DFT results

## Sc2NiAs2 [P6_3/mmc]
r²SCAN results
V/N: 17.8 Å^3/atom

## Y2Ni4GaSi3 [P-4m2]
r²SCAN results
average Y Bader charge: 1.75 e
average Ni Bader charge: -0.76 e
average Ga Bader charge: 0.06 e
average Si Bader charge: -0.17 e

## TiNiSi-type TbPdAl
r²SCAN results
Tb 5d electron count per atom (filled states): 2.1
Tb 5d-band center vs. E_F (occupied states): -2.55 eV
Pd 4d electron count per atom (filled states): 9.2
Pd 4d-band center vs. E_F (occupied states): -3.93 eV
Al 3p electron count per atom (filled states): 2.3
Al 3p-band center vs. E_F (occupied states): -2.74 eV

## MgIrSn [F-43m]
r²SCAN results
unscreened Drude plasma frequency ħω_p: 6.68 eV
energy of the lowest plasmon mode: 4.24 eV
above-plasmon transparency window width: 0.00 eV
−Re(ε)/Im(ε) at a wavelength of 633 nm: 0.69
total solar absorptance of an opaque surface: 32 %
light transmittance τ_v of a 10 nm layer: 33 %

## RbYS4 [P4/nbm]
r²SCAN results
second-order elastic constant C11: 91.2 GPa
second-order elastic constant C12: 52.1 GPa
second-order elastic constant C13: 16.0 GPa
second-order elastic constant C33: 70.5 GPa
second-order elastic constant C44: 16.1 GPa
second-order elastic constant C66: 60.0 GPa

## LaMnF7 [P2_1/c]
r2SCAN+U shifted to the HSE06 gap results
n_∞: 1.60
optical permittivity ε_opt: 2.55
589 nm refractive index: 1.62
long-wavelength birefringence: 0.017
birefringence at a wavelength of 589 nm: 0.018
Abbe number V_d: 39

## Ag2SbAsS4 [Imma]
r²SCAN results
second-order elastic constant C11: 108 GPa
second-order elastic constant C12: 60.6 GPa
second-order elastic constant C13: 55.1 GPa
second-order elastic constant C22: 102 GPa
second-order elastic constant C23: 62.0 GPa
second-order elastic constant C33: 113 GPa

## MnH2Se2 [C2/m]
r2SCAN+rVV10 results
interband part of Im ε(ω) at a photon energy of 3 eV: 6.4
interband part of Im ε(ω) at a photon energy of 5 eV: 3.8

## Ag4SnF10 [I4/m]
r²SCAN results
Ag 4d electron count per atom (filled states): 9.6
Ag 4d-band center vs. E_F (occupied states): -1.80 eV
Sn 5s electron count per atom (filled states): 0.6
Sn 5s-band center vs. E_F (occupied states): -7.88 eV
Sn 5p electron count per atom (filled states): 0.7
Sn 5p-band center vs. E_F (occupied states): -5.56 eV

## Nb2CTeSe [P3m1]
r2SCAN+rVV10 results
unscreened Drude plasma frequency ħω_p: 1.83 eV
minimum Drude plasma frequency over polarization directions: 0.71 eV
energy of the lowest plasmon mode: 20.72 eV
total solar absorptance of an opaque surface: 50 %
light transmittance τ_v of a 10 nm layer: 30 %
hyperbolic window width: 0.00 eV

## SrCuS2 [P4/nmm]
r²SCAN results
plasma frequency: 3.45 eV
rms Fermi velocity ⟨v_F²⟩^(1/2): 5.48 ×10⁵ m/s
ρλ: 25.2 ×10⁻¹⁶ Ω m²
smallest intraband plasma frequency: 0.91 eV
ħω_p (max): 4.18 eV
best-axis ρλ: 17.8 ×10⁻¹⁶ Ω m²

## CaIn2Te4 [I422]
r2SCAN+rVV10 shifted to the HSE06 gap results
ordinary-ray index of refraction at a wavelength of 589 nm: 3.42
refractive index n in the crystallographic c direction at λ = 589 nm: 3.95

## Yb2Cu3(TeO3)4Cl4 [P-1]
r2SCAN+rVV10 results
density: 5.91 g/cm³

## AuNb2Se6 [C2/m]
r2SCAN+rVV10 results
avg. Im ε_inter for λ from 800 to 2500 nm: 10

## TeF4 [C2/c]
r2SCAN+rVV10 results
average electron effective mass: 1.20 mₑ

## Y2MgZrO6 [P2_1/c]
r²SCAN results
ΔH_f: -3.62 eV per atom

## La3Cu2Zn2P4 [P-3m1]
r²SCAN results
interband part of Im ε(ω) at a photon energy of 0.5 eV: 5.8
interband part of Im ε(ω) at a photon energy of 0.75 eV: 2.3
interband part of Im ε(ω) at a photon energy of 1 eV: 3.4
interband part of Im ε(ω) at a photon energy of 1.25 eV: 6.9
interband part of Im ε(ω) at a photon energy of 1.5 eV: 15
interband part of Im ε(ω) at a photon energy of 2 eV: 12

## Cr3SBr4Cl3 [P3m1]
r2SCAN+U+rVV10 results
average Cr Bader charge: 1.51 e
average S Bader charge: -0.78 e
average Br Bader charge: -0.49 e
average Cl Bader charge: -0.60 e

## C7H12O4 [P-1]
r2SCAN+rVV10 results
ΔH_f: -0.50 eV per atom

## Ba2Ag6In [P-3m1]
r²SCAN results
absorption cross section per unit volume of a small sphere in water from 400 to 700 nm: 28 μm²/μm³
absorption cross section per unit volume of a small sphere in water from 700 to 1350 nm: 5.1 μm²/μm³

## ZrRhGe [Pnma]
r²SCAN results
absorption cross section per unit volume of a small sphere in water from 400 to 700 nm: 12 μm²/μm³
absorption cross section per unit volume of a small sphere in water from 700 to 1350 nm: 4.0 μm²/μm³

## Sr4NiFe3O12 [Im-3m]
r2SCAN+U results
Sr-site V_zz: -0.48 ×10²¹ V/m²
EFG asymmetry parameter η at the Sr site: 0.00
magnitude of the Sr quadrupole coupling constant: 3.53 MHz
highest pure quadrupole resonance frequency of strontium: 0.589 MHz
Ni-site V_zz: 0.00 ×10²¹ V/m²
Fe-site V_zz: -2.11 ×10²¹ V/m²

## C18H16FNO2 [P21]
r2SCAN+rVV10 results
V/N: 9.4 Å^3/atom

## Sr2Co2O5 [Ima2]
r2SCAN+U results
CIE 1976 lightness: 53
CIE a*: -2
b*: -3
C*: 4

## LaCeAg2O2Se2 [P4mm]
r²SCAN results
Ag-site V_zz: -1.81 ×10²¹ V/m²
EFG asymmetry parameter η at the Ag site: 0.45
La-site V_zz: 10.2 ×10²¹ V/m²
EFG asymmetry parameter η at the La site: 0.09
magnitude of the La quadrupole coupling constant: 50.6 MHz
highest pure quadrupole resonance frequency of lanthanum: 10.8 MHz

## Nd6Pd13Zn4 [Im-3m]
r²SCAN results
second-order elastic constant C11: 157 GPa
second-order elastic constant C12: 91.8 GPa
second-order elastic constant C44: 53.8 GPa

## ZrZnAl [Imma]
r²SCAN results
θ_CW: 223 K

## Sr5RhCl5 [C2/m]
r2SCAN+rVV10 results
average electron effective mass: 2.60 mₑ

## KFeNbSe3 [P2_1/m]
r²SCAN results
electron DOS mass m_de: 1.7 mₑ
effective conduction band density of states (300 K): 5.7e+19 per cm³
energy separation to the next conduction band of the same spin: 0.09 eV
hole eff. mass: 1.0 mₑ
DOS effective mass m*_DOS (holes): 2.2 mₑ
hole effective density of states (Nv) at 300 K: 8.1e+19 per cm³

## K6CrP4 [P6_3mc]
r2SCAN+rVV10 results
energy above the ground-state hull: 26 meV per atom
cohesive energy (E_coh): 2.58 eV per atom
density: 2.07 g/cm³

## NiPtZn2 [I4/mmm]
r²SCAN results
second-order elastic constant C11: 244 GPa
second-order elastic constant C12: 137 GPa
second-order elastic constant C13: 166 GPa
second-order elastic constant C33: 215 GPa
second-order elastic constant C44: 91.5 GPa
second-order elastic constant C66: 87.9 GPa

## C16H10F8I2O3S [P-1]
r2SCAN+rVV10 results
energy above the ground-state hull: 338 meV per atom
cohesive energy (E_coh): 4.73 eV per atom
density: 2.42 g/cm³
ΔH_f (incl. SOC): -0.525 eV per atom